When 4L WS₂ (AbA-CaC-BcB-CbC) (sites lettered from the bottom, anions in capitals) is calculated with r2SCAN+rVV10 (remark: not checked against measurements), the interlayer binding energy per van der Waals gap is 22.34 meV/Å², the Δφ (electrostatic potential in vacuum, above minus below) is 108.9 mV and the out-of-plane 2D polarization (positive upward) is 0.964 pC/m.